1. InSe<sub>2</sub>, neutral vacant selenium site (Va<sub>Se</sub>) (next to 3 In) in a sheet, 24 atoms per supercell: r²SCAN net spin magnetic moment per cell 2 Bohr magnetons, largest atomic spin magnetic moment 0.326 Bohr magnetons
2. zircon lutetium orthovanadate, substitutional cadmium impurity at the lutetium site (Cd<sub>Lu</sub>), 1 out of 8: r2SCAN+D3(BJ)-ATM net spin magnetic moment per cell 1 Bohr magnetons, largest atomic spin magnetic moment 0.068 Bohr magnetons
3. 4H-silicon carbide, neutral interstitial cobalt atom (Co<sub>i</sub>), 72 atoms per supercell: r²SCAN net spin magnetic moment per cell 1 Bohr magnetons, largest atomic spin magnetic moment 0.706 Bohr magnetons
4. rhombohedral LaFAt<sub>2</sub> (R3m), substitutional tellurium impurity at the astatine site (Te<sub>At</sub>) (site 1 of 2), 1 out of 14: SOGGA net spin magnetic moment per cell 0.996 Bohr magnetons
5. monoclinic KCdFCl<sub>2</sub> (P2<sub>1</sub>/m), neutral interstitial hydrogen atom (H<sub>i</sub>), 30 atoms per supercell: GGA-PBEsol net spin magnetic moment per cell 1 Bohr magnetons, largest atomic spin magnetic moment 0.297 Bohr magnetons
6. rhombohedral CaIn<sub>2</sub>TiO<sub>6</sub> (R3), neutral vacant calcium site (Va<sub>Ca</sub>), 40 atoms per supercell: r2SCAN+D3(BJ)-ATM net spin magnetic moment per cell 2 Bohr magnetons, largest atomic spin magnetic moment 0.371 Bohr magnetons
7. MnPt<sub>2</sub>Se<sub>6</sub>, neutral vacant selenium site (Va<sub>Se</sub>) (next to 1 Mn and 2 Pt) in a sheet, 27 atoms per supercell: r²SCAN (remark: doubtful: the moment doesn't fit the electron count, so bands are partly filled on this k-mesh) net spin magnetic moment per cell 9.5 Bohr magnetons, largest atomic spin magnetic moment 3.803 Bohr magnetons
8. rhombohedral scandium(III) sulfide (R-3), neutral scandium self-interstitial (Sc<sub>i</sub>), 30 atoms per supercell: GGA-PBEsol (remark: doubtful) net spin magnetic moment per cell 0.155 Bohr magnetons, largest atomic spin magnetic moment 0.028 Bohr magnetons
9. orthorhombic LiH<sub>2</sub>AsOF<sub>6</sub> (Imma), substitutional magnesium impurity at the lithium site (Mg<sub>Li</sub>), 1 out of 4: r²SCAN net spin magnetic moment per cell 1 Bohr magnetons, largest atomic spin magnetic moment 0.255 Bohr magnetons
10. trigonal CsRbCdHgSb<sub>2</sub> (P3m1), neutral vacant rubidium site (Va<sub>Rb</sub>), 24 atoms per supercell: r2SCAN+D3(BJ)-ATM (remark: doubtful) net spin magnetic moment per cell 0.217 Bohr magnetons, largest atomic spin magnetic moment 0.025 Bohr magnetons
11. LiBaBO3 (P21/c), Zn substituting for B, 25% Zn: DFT-LDA net spin magnetic moment per cell 1 Bohr magnetons, largest atomic spin magnetic moment 0.245 Bohr magnetons
12. monoclinic Li<sub>2</sub>ThTl<sub>2</sub>S<sub>4</sub> (C2/m), neutral sulfur-on-thallium antisite (S<sub>Tl</sub>), 36 atoms per supercell: r²SCAN net spin magnetic moment per cell 1 Bohr magnetons, largest atomic spin magnetic moment 0.204 Bohr magnetons